Calculated properties

Within DFT (r2SCAN), W incorporated on the In sublattice in GaInO4Zn (P2/m) (Ga and Zn ordered in rows, charge +3, on the In site with 6 O at 2.15 to 2.21 Å, atom: In with 7 O at 2.09 to 2.55 Å, 3.4 Å from the defect) is found to have a ground-state Bader charge of In of 1.94 e and a Δq_Bader(In) relative to the pristine bulk of 0.00 e.
Within r2SCAN+rVV10, charge-compensated Li-doped tetragonal ZrO2 (P42/nmc) with Li on 6.25% of cation sites and vacancies on 4.69% of O sites (zero external stress, random alloy modelled by one Zr30Li2O61 SQS) (remark: this method missed its lab check) is found to have a ΔE relative to the monoclinic phase of -8.4 meV per formula unit.
Within RPBE//rev-vdW-DF2, the bond scission of adsorbed CH2OH that gives CH2* and OH* on the Al-terminated (100) surface of RuAl (remark: not checked against measurements) is found to have a reaction energy relative to isolated adsorbed species, without coadsorbate interactions of -0.85 eV.
Within r2SCAN+rVV10, N2 adsorbed on the clean Ti(0001) surface (adsorbed without dissociation, 0.84/nm²) (remark: the slab's magnetism is unchecked; the slab's magnetism is probably much exaggerated) is found to have a shortest adsorbate–surface N–Ti distance of 1.94 Å and a largest change in nitrogen-nitrogen bond length on adsorption of 0.246 Å.
Heusler AlNi2Zr ((110) single crystal, in-plane transport perpendicular to [1-10], fully diffuse surface scattering (p = 0)) was studied in RPBE + a Boltzmann size-effect model (remark: not checked against measurements; its bulk resistivity comes from a calculation that missed its lab check; the lattice has imaginary phonons at 295 K in one or more functionals), where its electrical resistivity at T = 295 K for a square cross-section interconnect line with 5 nm width equals 69.0 μΩ·cm, its electrical resistivity at T = 295 K for a square cross-section interconnect line with 10 nm width equals 64.2 μΩ·cm and its electrical resistivity at T = 295 K for a square cross-section interconnect line with 20 nm width equals 61.7 μΩ·cm.
the aqueous conversion of [Cu(C6H4NO2)(H2O)4]⁺ (octahedral, doublet, ligand bound by 1 carboxyl O and 1 ring N) to [Cu(C6H4NO2)(H2O)3]⁺ (square pyramidal, doublet, ligand bound by 1 carboxyl O and 1 ring N) (balanced by liquid water; ligand, in any protonation state: picolinate) was studied in PBE0-D3(BJ)/SMD//B3LYP-D4 with no outer waters (remark: not checked against measurements), where its standard-state Gibbs free energy change (25 °C) equals -5.2 kJ mol⁻¹.
The reaction NH2* + HexSH → C6H13S* + NH3 (HexSH = hexanethiol) on amorphous Si3N4 film surface with NH2 and NH site densities of 4.3 and 4.3 nm⁻², respectively (1.16 nm² supercell) was studied in optB88-vdW//r2SCAN+rVV10 (remark: not checked against measurements; its edge-sharing tetrahedra may be unusually reactive; one patch of a glass that a learned potential made; the slab has a lower form), where its reaction energy between isolated reactants and isolated products equals -0.53 eV.
Within r2SCAN with HSE06 band edges, Rh incorporated on the Al sublattice in alpha-Al2O3 (remark: a further charge may be stable) is found to have a lowest stable charge state of -4 e.
Within transition-state theory on rev-vdW-DF2 with r2SCAN+rVV10's prefactor, an isolated manganese adatom on Ru(0001) at full hydrogen coverage of the fcc hollows (remark: the same calculation in r2SCAN+rVV10 missed its lab check on barriers) is found to have a Γ_hop per path in the easiest direction at 25 °C of 8.1e+07 s⁻¹, a Γ_hop per path in the easiest direction at 100 °C of 6.9e+08 s⁻¹, a Γ_hop per path in the easiest direction at 250 °C of 8e+09 s⁻¹ and a Γ_hop per path in the easiest direction at 400 °C of 3.1e+10 s⁻¹.
Within transition-state theory on ωB97M-V//r2SCAN+rVV10, the reaction O-H* + HfCl4 → O-HfCl3* + HCl at a full inhibitor layer of (dimethylamino)trimethylsilane (bound by SiMe3(NMe2) + H* → SiC3H9* + C2H7N; 0.7 per nm²) on methylated amorphous SiO2 (a model of SiOCH), with 2.8 Si-CH3 and 1.4 OH per nm² (1.45 nm² cell, gas at 10 Pa) (remark: not checked against measurements; one patch of a glass that a learned potential made; the slab may have a lower form; with estimated vibrations) is found to have an Arrhenius activation energy of the surface reaction starting from the adsorbed state at 250 °C of 0.60 eV, a decadic logarithm of the rate coefficient in s⁻¹ for reaction out of the adsorbed state at 250 °C of 6.9, a log10 of the reverse rate constant in s⁻¹ at 250 °C of 8.3, an activation energy from the local Arrhenius slope for gaseous product desorption at 250 °C of 0.26 eV, a log10 k_des (k_des in s⁻¹) for the gaseous product at 250 °C of 11.4 and a log10 of the reaction probability per surface collision at 250 °C of -5.9.
A N interstitial defect in HfO4Zr (Pc) (polar orthorhombic phase, Hf and Zr in alternate (001) planes, charge -2, spin 1/2, about C1 symmetry, nucleus: O with 1 N at 2.05 Å, 3 Zr at 2.12 to 2.75 Å and 1 Hf at 2.14 Å, part of the defect, 2.05 Å from the atom with the most spin) was studied in DD-PBE0 on HSE06 geometries (remark: this charge is never the stable one; the sign means little, as η is near 1), where its ¹⁷O quadrupole coupling constant equals -2.87 MHz.
Within LAK on r2SCAN geometries, an O atom (bonded to 1 In and 2 Ga; 3.88 Å from the defect) at interstitial H (charge -1; as H on metal; nearest metals In at 1.8 Å, In at 1.9 Å, Ga at 2.8 Å, In at 3.4 Å and Ga at 3.5 Å) in amorphous In-Ga-Zn oxide (In:Ga:Zn = 2:1:1) (remark: such values missed their lab check; a learned potential made the glass; usually not the lowest form at this charge) is found to have an oxygen-17 quadrupolar coupling C_Q of 4.17 MHz.
Within CCSD(T)//ωB97X-D3(BJ), the gas-phase dissociative electron attachment e⁻ + PH2(OH) → PH2 + OH⁻ (remark: not checked against measurements) is found to have a thermochemical threshold Eth(0 K) of 1.97 eV.
Within RPBE//r2SCAN+rVV10, the reaction OH(surface) + HCl(g) → Cl(surface) + H2O(g) on Si(100)-(2×1), with one OH and one H on each dimer, and every OH on the same side of the row, after replacing 1.7 OH per nm² by Cl (1.18 nm² cell) (remark: r2SCAN+rVV10 missed its lab check on metals) is found to have an average ΔE of reaction over the coverage range from zero to the present coverage of -0.20 eV and an interval-averaged reaction energy (coverage from 0.8/nm² to the current coverage) of -0.21 eV.
Within r2SCAN + a Boltzmann size-effect model, Ga2LiPt (Fm-3m) ((111) single crystal, in-plane transport perpendicular to [10-1], fully diffuse surface scattering (p = 0)) (remark: not checked against measurements; its bulk resistivity comes from a calculation that missed its lab check) is found to have a thin-film resistivity at 295 K and 5 nm thickness of 22.6 μΩ·cm, a thin-film resistivity at 295 K and 10 nm thickness of 16.4 μΩ·cm and a thin-film resistivity at 295 K and 20 nm thickness of 13.3 μΩ·cm.
Within r2SCAN on r2SCAN+rVV10 geometries, a C atom (bonded to H and 2 C, and to Ir of the surface; C-C 1.49 to 1.54 Å, C-surface Ir 2.10 Å) of intact adsorbed pyrrole on (111) surface of iridium with 25% of its fcc hollows occupied by oxygen in a 2×2 superstructure (coverage 0.98 × 10¹⁴ cm⁻²) (remark: a bond of the surface opens) is found to have a Bader charge on C in the ground state of -0.10 e, a Bader charge on core-ionised C, counting the hole's positive charge of -1.02 e and an adsorbate Bader electron gain in the core-hole state (overstates charge transfer) of 0.85.
Within ωB97X-D3(BJ), gaseous CrOCl3⁺ (singlet, cation of: trichlorooxochromium) is found to have an internuclear separation R(Cr–O) of 1.495 Å, a center–ligand internuclear distance R(Cr–Cl) of 2.028 Å, a minimum Cl-Cr-Cl angle of 110 degrees, a largest Cl–Cr–Cl bond angle of 111 degrees and a bond angle ∠(Cl–Cr–O) of 108 degrees.
Within ωB97M-V//ωB97X-D3(BJ), gaseous Rh(EtCp)(cod) (name: (1,5-cyclooctadiene)(ethylcyclopentadienyl)rhodium) (remark: not checked against measurements; the ion is at best metastable) is found to have an EA_ad of -0.29 eV and an anion VDE of 0.27 eV.
Within RPBE on rescaled r2SCAN geometries, interstitial H diffusion in NTi (Fm-3m) (remark: not checked against measurements) is found to have a migration barrier for 3D diffusion without ZPE correction of 0.36 eV and a 3D diffusion barrier with r2SCAN zero-point correction of 0.29 eV.
Within PBE0-D3(BJ)//ωB97X-D3(BJ), the reaction ZrF(OH)(g) + e⁻ → Zr(OH)⁺(g) + F⁻(g) + e⁻ (remark: not checked against measurements; a ground state's spin is unsure) is found to have a thermochemical threshold Eth(0 K) of 9.51 eV.
Within r2SCAN+rVV10, the reaction P-O + H2 → P-H + H-O of one molecule with one P-O bond in phosphosilicate glass with one P to eight Si (modelled as Si32P4O74) (at one 1.58 Å bond picked for a low product, with the attacked P bonded to 4 O, and the leaving O to 1 P and 1 Si at an angle of 147° to the bond, in the product) (remark: the glass is a bond-switching model) is found to have a P···O separation of the attacked centre and the leaving atom of 3.37 Å, an interatomic distance from the attacked P center to the attacking H of the reacting molecule of 1.39 Å, a distance between the molecule's attacking and transferred hydrogen atoms of 3.07 Å and a d(O_leaving–H_transferred) of 0.97 Å.
the gas-phase ion-pair formation e⁻ + Ag(dmae) → Ag⁻ + dmae⁺ (rearranged) + e⁻ (dmae: 2-dimethylaminoethoxo) was studied in ωB97M-V//ωB97X-D3(BJ) (remark: not checked against measurements), where its thermochemical threshold Eth(0 K) equals 6.03 eV.
the gas-phase protolysis Cu(iPr-amd) + CH3OH → Cu(CH3O) + HiPr-amd (HiPr-amd: N,N'-diisopropylacetamidine, iPr-amd: N,N'-diisopropylacetamidinate) was studied in ωB97X-D3(BJ), where its r(Cu–O) for the bond formed in the first product equals 1.79 Å, its BO_Mayer(Cu–O) of the new bond in product 1 equals 0.86, its Hirshfeld atomic charge of copper in product 1 equals 0.42 e, its H–N internuclear separation for the new bond in the second-listed product equals 1.01 Å and its Mayer's bond order for the new hydrogen-nitrogen bond in the second-listed product equals 0.98.
F incorporated on the O sublattice neighboring a vacancy on the O sublattice in MgO (Fm-3m) (charge +1, atom: Mg with 4 O at 2.02 to 2.09 Å and 1 F at 2.25 Å, 2.1 Å from the defect) was studied in r2SCAN ΔSCF (remark: such values missed their lab check, which had only other elements; the frozen core may make Mg's shifts 10 to 20% too large), where its Mg 2p core-level shift relative to the perfect crystal equals 0.28 eV, its initial-state component of the magnesium 2p XPS chemical shift, referenced to the defect-free host equals 0.69 eV and its final-state term of the Mg 2p CLS (referenced to the defect-free bulk) equals -0.41 eV.
Within HSE06 on r2SCAN+rVV10 geometries, charge-compensated Mg-doped tetragonal ZrO2 (P42/nmc) with Mg on 3.12% of cation sites and vacancies on 1.56% of O sites (coherent with the (111) plane of the polar phase at +1% biaxial strain, in its own most stable orientation, one SQS supercell (Zr31MgO63)) (remark: not checked against measurements) is found to have a calculated energy gap (counting any defect levels) of 5.6 eV.
Within ωB97M-V/SMD//B3LYP-D4, the second transition state in the aqueous oxidation of the Si-Ge bond of Si(GeH3)(OH)2-GeH3 (a cluster model of SiGe) by H2O2 with F⁻ (3 further explicit waters, etchant at 1 mol/L, its parts already together, multistep oxidation; at this point: Si-Ge breaks) (remark: the vibrations don't confirm a saddle) is found to have a Si-Ge WBO (bond to leaving group) of 0.20, an IAO charge on the central Si atom of 1.53 e and a leaving Ge atom charge (IAO) of -0.37 e.
Sc-doped polar orthorhombic ZrO2 (Pca2₁) with Sc on 6.25% of cation sites and charge-compensating vacancies on 1.56% of O sites (biaxially strained (+3%) (001) film, single Zr30Sc2O63 SQS, coherent polarization reversal by exchange of the polar and nonpolar spacer layers) was studied in r2SCAN+rVV10 (remark: not checked against measurements; the path passes a structure below both polar states; probably an upper bound), where its ferroelectric switching energy barrier equals 8.7 meV per formula unit.
NTa (P-6m2) (WC-type crystal, [1-100] shear loading on (0001), cell otherwise free to relax) was studied in DFT (r2SCAN), where its strain along the plane normal under 1.4% shear equals 0.0 %, its strain along the plane normal under 3.5% shear equals 0.1 %, its strain along the plane normal under 7% shear equals 0.2 %, its strain along the plane normal under 10.5% shear equals 0.5 %, its strain along the plane normal under 14% shear equals 0.9 % and its strain along the plane normal under 15.9% shear equals 1.1 %.
loss of F⁻ from gaseous SiF(SH)⁻ to give Si(SH) was studied in ωB97M-V//ωB97X-D3(BJ) (remark: not checked against measurements), where its dissociation energy D_0 equals 3.36 eV.
Within hybrid DFT (HSE06), F incorporated on the C sublattice neighboring a vacancy on the C sublattice in 4H-CSi (P63mc) (4H polytype, charge 0, spin 1/2, on the quasi-cubic site of C and the quasi-cubic site of C, about C1 symmetry, nucleus: Si with 4 C at 1.85 to 1.90 Å, 2.9 Å from the atom with the most spin) (remark: the isotropic part lacks core polarization) is found to have an A_iso(²⁹Si) of -28.5 MHz and a ²⁹Si anisotropic hyperfine parameter b (with A∥ = a + 2b) of -1.99 MHz.
C on Si's site near the interface of SiO2 on 4H-SiC(1-100) (2.0 Å into the 4H-SiC from interface 1, at a site bonded to 4 C, Fermi level at the VBM of 4H-SiC, against graphite and Si) was studied in hybrid DFT (HSE06) (remark: one site in one model; includes a wider rearrangement of the stack; not checked against measurements), where its ΔHf (q = +2) equals 4.92 eV.
Within r2SCAN + Boltzmann transport with a constant relaxation time, PPt5Sn (P4/mmm) (cell and coordinates from the r²SCAN meta-GGA) (remark: this method missed its lab check on Hall coefficients for a constant mean free path; the lattice has imaginary phonons at 295 K in one or more functionals; a component's sign depends on the scattering that is assumed) is found to have a low-field ordinary Hall constant at 295 K for a field applied along the a direction (positive if hole-like) of 1.33 ×10⁻¹⁰ m³/C, a weak-field ordinary Hall constant at 295 K for a c-axis field (positive if hole-like) of -3.13 ×10⁻¹⁰ m³/C and a low-field ordinary Hall constant at 295 K, averaged over field directions (positive if hole-like) of -0.153 ×10⁻¹⁰ m³/C.